- Al(111) slab with a single Zr-for-Al substitution at 4.7 Å depth: rev-vdW-DF2 Zr height above the topmost atoms of the clean surface -4.75 Å, Δr(Zr) relative to the lattice site 0.05 Å, shortest Zr–Al distance 2.88 Å, net charge on zirconium (Bader partitioning) 0.67 e, largest shift in a host atom's position 0.06 Å
- Zr in place of one Co atom in the top plane of the ferromagnetic Co(0001) surface: rev-vdW-DF2 Zr height above the topmost atoms of the clean surface 0.58 Å, Δr(Zr) relative to the lattice site 0.58 Å, shortest Zr–Co distance 2.60 Å, net charge on zirconium (Bader partitioning) 1.22 e, change in the slab's magnetic moment -4.3 μB, largest shift in a host atom's position 0.06 Å
- Mo(111) slab with a single Zr-for-Mo substitution at 0.7 Å depth: rev-vdW-DF2 Zr height above the topmost atoms of the clean surface -0.47 Å, Δr(Zr) relative to the lattice site 0.26 Å, shortest Zr–Mo distance 2.76 Å, net charge on zirconium (Bader partitioning) 0.85 e, largest shift in a host atom's position 0.23 Å